First-principles data

With r²SCAN+rVV10 with PBEsol's Born charges and ε∞, we obtain for a rutile TiO2 supercell (8 formula units) with 1 Hf substituting for Ti ((110) film clamped to the lattice of MoO2, space group Cm, the ideal rutile cell's axes a ≤ b, single domain at 0 K and fixed strain) (remark: this method missed its lab check; for one orientation of the dopants; the cell is polar, so this may be a frozen ferroelectric's response; undoped rutile TiO2 comes out much too soft) an average total (electronic + ionic) dielectric constant of 58.8, a static k value in the film thickness direction of 72.8, a static dielectric tensor component ε_aa of 52.2, an ε_b(0) of 52.2 and a static dielectric constant along c of 72.1.

Calculations on Hf0.5Zr0.5O2 with the monoclinic P21/c structure, Sc acceptors on 6.25% of the cation sublattice, O-site vacancies (1.56%) providing charge compensation (stress-free, one quasi-random Hf15Zr15Sc2O63 cell) with LDA yield a mean static dielectric constant at fixed strain of 18.1, a smallest principal component of the clamped static dielectric tensor of 15.2, an intermediate principal static κ at fixed strain of 18.8 and a highest principal static k value at fixed strain of 20.4.

With r2SCAN, we obtain for samarium-doped HfO2 in the polar Pca2_1 phase, Sm on 18.8% of cation sites with compensating V_O on 4.69% of O sites (stress-free, one quasi-random Hf26Sm6O61 cell) (remark: the polar phase is strongly distorted) a mean static dielectric constant at fixed strain of 24.9, a static relative permittivity ε_r along the long axis a at constant strain of 21.7, a clamped static relative permittivity along b of 24.7 and an ε_33^S (static, polar axis c) of 28.3.

With r²SCAN+rVV10, we obtain for monoclinic (P21/c) ZrO2 with Nb on 3.12% of the cation sites and N on 1.56% of the anion sites (stress-free, one quasi-random Zr31NbO63N cell) a mean static dielectric constant at fixed strain of 20.3, a smallest principal component of the clamped static dielectric tensor of 16.3, an intermediate principal static κ at fixed strain of 21.6 and a highest principal static k value at fixed strain of 23.1.

With r²SCAN+rVV10 with PBEsol's Born charges and ε∞, we obtain for anatase TiO2:Er (2 Er replacing Ti, 1 O vacancy, 12-formula-unit cell) (lowest arrangement found, stress-free, space group P1, the ideal anatase cell's axes a ≤ b, single domain at 0 K and fixed strain) (remark: this method missed its lab check; the cell is polar, so this may be a frozen ferroelectric's response) an average total (electronic + ionic) dielectric constant of 34.5, a static dielectric tensor component ε_aa of 50.1, an ε_b(0) of 31.9 and a static dielectric constant along c of 21.6.

With HSE06, we obtain for aluminum-doped Hf0.5Zr0.5O2 in the polar Pca2_1 phase, Al on 18.8% of cation sites with compensating V_O on 4.69% of O sites (stress-free, one quasi-random Hf13Zr13Al6O61 cell) a mean static dielectric constant at fixed strain of 23.0, a static relative permittivity ε_r along the long axis a at constant strain of 20.5, a clamped static relative permittivity along b of 23.5 and an ε_33^S (static, polar axis c) of 25.0.

Calculations on tetragonal-phase ZrO2 with space group P42/nmc (clamped to the polar phase's (001) plane at -3% biaxial strain, in its own lowest orientation) with PBEsol (remark: the same calculation in r2SCAN+rVV10 missed its lab check) yield a mean static dielectric constant at fixed strain of 41.3, an out-of-plane static dielectric constant at fixed strain, with the fourfold axis along the film normal of 19.1, a smallest principal component of the clamped static dielectric tensor of 19.1, an intermediate principal static κ at fixed strain of 47.1 and a highest principal static k value at fixed strain of 57.8.

Calculations on tetragonal P42/nmc Hf0.5Zr0.5O2 with Lu substituting 12.5% of the cation sites and charge-compensating vacancies on 3.12% of the O sites (stress-free, one quasi-random Hf14Zr14Lu4O62 cell) with LDA (remark: the same calculation in r2SCAN+rVV10 missed its lab check) yield a mean static dielectric constant at fixed strain of 30.6, a smallest principal component of the clamped static dielectric tensor of 25.9, an intermediate principal static κ at fixed strain of 31.2 and a highest principal static k value at fixed strain of 34.7.

With LDA, we obtain for perovskite CaTiO3 with 3 Y for Ca and 3 Al for Ti in 8 formula units (one quasi-random cell, stress-free, space group P1, pseudocubic axes a ≤ b ≤ c, single domain at 0 K and fixed strain) (remark: the same calculation in r2SCAN+rVV10 missed its lab check; the perovskite cell's tilts and polarity may come from its cation order; the cell is polar, so this may be a frozen ferroelectric's response; r2SCAN+rVV10 overestimates undoped CaTiO3's permittivity) an average total (electronic + ionic) dielectric constant of 45.7, a static dielectric tensor component ε_aa of 47.3, an ε_b(0) of 54.9 and a static dielectric constant along c of 35.0.

Calculations on tetragonal (P42/nmc) Hf0.5Zr0.5O2 with Ce on 9.38% of the cation sites (stress-free, one quasi-random Zr15Hf14Ce3O64 cell) with HSE06 (remark: the same calculation in r2SCAN+rVV10 missed its lab check; functionals disagree widely) yield a mean static dielectric constant at fixed strain of 59.3, a smallest principal component of the clamped static dielectric tensor of 20.0, an intermediate principal static κ at fixed strain of 74.3 and a highest principal static k value at fixed strain of 83.7.

With r²SCAN+rVV10, we obtain for terbium-doped Hf0.5Zr0.5O2 in the polar Pca2_1 phase, Tb on 12.5% of cation sites with compensating V_O on 3.12% of O sites (stress-free, one quasi-random Hf14Zr14Tb4O62 cell) a mean static dielectric constant at fixed strain of 24.2, a static relative permittivity ε_r along the long axis a at constant strain of 20.6, a clamped static relative permittivity along b of 24.2 and an ε_33^S (static, polar axis c) of 27.8.

With r²SCAN+rVV10 with PBEsol's Born charges and ε∞, we obtain for anatase TiO2:Al (2 Al replacing Ti, 1 O vacancy, 8-formula-unit cell) (lowest arrangement found, stress-free, space group P-1, the ideal anatase cell's axes a ≤ b, single domain at 0 K and fixed strain) (remark: this method missed its lab check; the anatase cell is partly reconstructed; a lower form of the anatase cell exists) an average total (electronic + ionic) dielectric constant of 18.4, a static dielectric tensor component ε_aa of 15.8, an ε_b(0) of 21.2 and a static dielectric constant along c of 18.2.